{"formula": "Sn substituting for one Mo atom 4.0 Å beneath the stepped Mo(321) surface", "xc": "rev-vdW-DF2", "height of Sn above the clean surface's top atoms [Å]": -4.00, "displacement of Sn from the lattice site [Å]": 0.02, "distance from Sn to the nearest Mo [Å]": 2.79, "Bader charge of Sn [e]": -0.14, "largest displacement of a host atom [Å]": 0.10}
{"formula": "silicon vacancy (V_Si) near the interface of SiO₂ with (001)-oriented Si₀.₇₅Ge₀.₂₅ coherently strained to silicon", "case": "4.8 Å into the Si0.75Ge0.25 from interface 2, at a site bonded to 1 Ge + 3 Si", "xc": "r2SCAN", "remark": "one site in one model; one charge is only metastable; a nearby site is lower; a lower state of another sort isn't counted; the same calculation in HSE06 missed its lab check", "transition level above valence band of Si0.75Ge0.25 (+1/0) [eV]": -0.24}
{"formula": "single C-for-Ti substitution 4.0 Å under the terminating Al plane of Al₃Ti(110)", "case": "C relaxes off the site", "xc": "rev-vdW-DF2", "remark": "this method missed its lab check on pure metals", "substitution energy (C taken from gaseous CH4 minus 2 H2, Ti returned to solid Ti) [eV]": 4.12}
{"formula": "Hf₀.₇₅Zr₀.₂₅O₂, orthorhombic Pbca, antipolar, V_O site fraction 4.69%, uncompensated", "case": "stress-free, one quasi-random Hf24Zr8O61 cell", "xc": "LDA", "remark": "not checked against measurements", "energy relative to the polar Pca21 phase [meV per formula unit]": -17.7}
{"formula": "amorphous InGaZnO4 of low density (5.24 g/cm³)", "case": "O atom (bonded to 4 In at 2.14 to 2.22 Å), defect-free, quenched sample 6", "xc": "LAK on r2SCAN geometries", "remark": "such values missed their lab check; a learned potential made the glass; the sign means little, as η is near 1", "quadrupole coupling C_Q of ¹⁷O [MHz]": 1.59}
{"formula": "unsupported 5-cation-layer (111) slab cleaved from ferroelectric o-Hf₀.₅Zr₀.₅O₂ (Pca21)", "case": "polar axis c, Hf and Zr in alternate planes, with 1 × (O²⁻ added on the positive face and O²⁻ taken off on the negative face) per 45 Å² cell", "xc": "one-shot HSE06 on r2SCAN+rVV10 orbitals and geometries", "remark": "this method missed its lab check; it may have no barrier to the lower form; only metastable; the k-mesh can miss a band edge", "ionisation energy (from the bulk band edge, polarization's positive face) [eV]": 9.33, "ionisation energy (from the bulk band edge, polarization's negative face) [eV]": 6.39}
{"formula": "zinc-blende SiGe", "sg": "F-43m", "case": "C on Si's site next to a vacancy of Si, an ordered alloy, net spin 1 μB at charge -1 and 0 μB at charge -2", "xc": "DD-r2SCAN", "remark": "the spin is unsure; the same atoms are lower as another defect", "mass-weighted displacement ΔQ between the charge states (-1/-2) [amu^½ Å]": 3.31, "largest displacement of an atom between the charge states (-1/-2) [Å]": 0.22}
{"formula": "amorphous In-Zn mixed oxide with a molar In-to-Zn ratio of 1:1", "case": "O atom (bonded to 2 In and 2 Zn; 3.27 Å from the defect) (the lower in coupling of 2 such) at an O vacancy holding one H (charge +1; as H on metal; the missing O was bonded to 3 In and 1 Zn; nearest metals In at 2.0 Å, In at 2.3 Å, In at 2.5 Å, Zn at 2.6 Å and Zn at 2.6 Å)", "xc": "r2SCAN", "remark": "such values missed their lab check; a learned potential made the glass; the sign means little, as η is near 1", "quadrupole coupling C_Q of ¹⁷O [MHz]": 1.77, "field-gradient asymmetry η": 0.97}
{"formula": "breakdown of Ir(CH₂CHCH₂)(CO) already adsorbed on iridium (211) into Ir(CO)* and CH₂CHCH₂*", "xc": "r2SCAN+rVV10//rev-vdW-DF2", "remark": "this method puts whole depositions too far uphill", "reaction energy (each species adsorbed separately) [eV]": -0.48}
{"formula": "*Al(CH₃)₂I → *Al(CH₃)₂ + *I on Al₃Ta(110) (Al-terminated)", "xc": "RPBE//rev-vdW-DF2", "remark": "this method puts whole depositions too far uphill", "reaction energy (each species adsorbed separately) [eV]": 0.13}
{"formula": "O-deficient, Mg-doped monoclinic ZrO₂ (P21/c), 3.12% of cation sites holding Mg and 1.56% of O sites empty for charge neutrality", "case": "clamped to the polar phase's (111) plane at +1% biaxial strain, in its own lowest orientation, one quasi-random Zr31MgO63 cell", "xc": "r2SCAN", "remark": "not checked against measurements; the monoclinic phase is strongly distorted", "energy relative to the polar Pca21 film [meV per formula unit]": 23.1}
{"formula": "Si dangling bond (backed by three N) near the interface of SiO2 on Si3N4", "case": "6.8 Å into the amorphous Si3N4 from interface 1", "xc": "TASK", "remark": "one site in one model; a nearby site is lower; a lower state of another sort isn't counted; the same calculation in HSE06 missed its lab check", "effective correlation energy U (charge 0) [eV]": -0.15}